thermal ALD of Ir on Ir(111) from Ir(C2H4)2(acac), then O2, then H2 (doses: 10 Pa for 2 s then 100 Pa for 10 s then 100 Pa for 10 s, with 5 s purges, acac: acetylacetonate) was studied in a mean-field microkinetic model on optB88-vdW//rev-vdW-DF2 (worse than guessing on published processes) (remark: this model missed its lab check; the model has no sink for the precursor's carbon, so any that stays limits growth; self-limited growth), where its net growth per cycle (GPC) of Ir at 200 °C equals 2.0 atoms/nm² and its net growth per cycle (GPC) of Ir at 300 °C equals 2.7 atoms/nm².